Computed values

SrCa3S4 in P4/mmm
functional: PBEsol
remark: without LO-TO splitting
highest optical phonon frequency at Γ: 285 cm^-1

Zr2WN3 in C2/m
functional: PBEsol
cell volume per atom: 11.1 A^3/atom

PtAlSi in P4/nmm
functional: optB86b-vdW
DOS near EF (about ±0.2 eV): 0.381 states/eV per atom

β-Y2Si2O7, biaxial ε∥ = -0.75%, (100) plane
functional: r2SCAN
longest O–neighbour distance in the first coordination sphere: 1.636 angstrom
out-of-plane strain ε⊥ for the (100) orientation: 0.622 %

BaY2O4 in Cmcm
functional: r2SCAN
formation energy: -3.55 eV atom⁻¹

GeSi4 in I-4m2
functional: Tersoff (force field)
remark: without LO-TO splitting
highest optical phonon frequency at Γ: 524 cm^-1

Ag2InSnSb2 in R3m, -1.5% uniaxial deformation along [0001]
functional: r2SCAN
unit cell dimension a: 4.996 angstrom
c: 21.33 angstrom
mass density: 7.484 g/cm^3
mean nearest-neighbour (NN) spacing: 2.833 angstrom
smallest first-neighbour distance of silver: 2.819 angstrom
longest Ag–neighbour distance in the first coordination sphere: 3.003 angstrom

Na2BaSrAs2 in P-4m2
functional: PBEsol
hole effective mass (harmonic mean over directions): 1.061 mₑ
GH: 13.72 GPa
isotropic Young's modulus in the Voigt–Reuss–Hill (VRH) scheme: 35.66 GPa
C11: 48.13 GPa
C12: 24.71 GPa